Calculated properties

r2SCAN+rVV10 run on monoclinic CdGe₅Br₁₂ in C2/m, no. 12 finished: mean atomic volume = 29.1 Å3/atom
r2SCAN+rVV10 run on monoclinic Sb₄As₃Se in Pm, no. 6 finished: interband imaginary permittivity ε″ at 3 eV = 14, interband imaginary permittivity ε″ at 5 eV = 3.6
r2SCAN + spin-orbit coupling run on brookite (TiO₂) finished: r2SCAN+SOC band gap = 2.74 eV [lab value: band gap = 3.0 eV (brookite)]
r²SCAN run on SrPt2In5 in Immm finished: Pt–In nearest-neighbor distance = 2.63 angstrom, Sr–Pt nearest-neighbor distance = 3.50 angstrom
r2SCAN+rVV10 run on orthorhombic Cs₂NaInBi₂ in Ibam, no. 72 finished: In–Bi nearest-neighbor distance = 3.00 angstrom, Na–Bi nearest-neighbor distance = 3.26 angstrom, Cs–Bi nearest-neighbor distance = 3.86 angstrom
r²SCAN run on monoclinic Co₃Ni₂Pt₄ in C2/m, no. 12 finished: number of electrons in occupied 3d states per Co atom = 7.6, Co 3d-band center vs. E_F (occupied states) = -2.83 eV, number of electrons in occupied 3d states per Ni atom = 8.8, Ni 3d-band center vs. E_F (occupied states) = -2.12 eV, number of electrons in occupied 5d states per Pt atom = 9.0, Pt 5d-band center vs. E_F (occupied states) = -3.86 eV
r²SCAN run on Ba2Zn3Ge in Fmmm finished: theoretical band gap = 0.00 eV
r²SCAN run on hexagonal Y₃Mg₃Zn₂Al in P-62m, no. 189 finished: Y 4d partial density of states at the Fermi level per eV per Y atom = 1.40, Zn 3d partial density of states at the Fermi level per eV per Zn atom = 0.013, Al 3p partial density of states at the Fermi level per eV per Al atom = 0.35